Computed values

MgSiAsP [I2₁2₁2₁]; r²SCAN+rVV10; frequency of the lowest-lying optic mode at the zone centre: 102 1/cm; ω_max(Γ) with LO–TO splitting: 497 1/cm
Ga4TeSe3 [Cm]; r²SCAN+rVV10; frequency of the lowest-lying optic mode at the zone centre: 54 1/cm; ω_max(Γ) with LO–TO splitting: 302 1/cm; out-of-plane static dielectric constant: 6.48
BiSiTe3 [P-31m]; r²SCAN+rVV10; frequency of the lowest-lying optic mode at the zone centre: 26 1/cm; ω_max(Γ) with LO–TO splitting: 496 1/cm; out-of-plane static dielectric constant: 10.08
Ga4Se3S [P63mc]; r²SCAN+D4; frequency of the lowest-lying optic mode at the zone centre: 12 1/cm; ω_max(Γ) with LO–TO splitting: 334 1/cm; highest principal value of the static permittivity tensor ε(0): 10.1
orthorhombic bismuth metasilicate [Cmc2₁]; r²SCAN+rVV10; frequency of the lowest-lying optic mode at the zone centre: 58 1/cm; ω_max(Γ) with LO–TO splitting: 1085 1/cm
BaFe₂O₄ (barium monoferrite) [Cmc2₁]; r²SCAN+U; frequency of the lowest-lying optic mode at the zone centre: 68 1/cm
Sc₄Se₃S [Cmmm]; r²SCAN+rVV10; frequency of the lowest-lying optic mode at the zone centre: 90 1/cm; ω_max(Γ) without LO-TO splitting: 363 1/cm
RbCu₂TaTe₄ [Ama2]; r²SCAN+rVV10; frequency of the lowest-lying optic mode at the zone centre: 24 1/cm; ω_max(Γ) with LO–TO splitting: 233 1/cm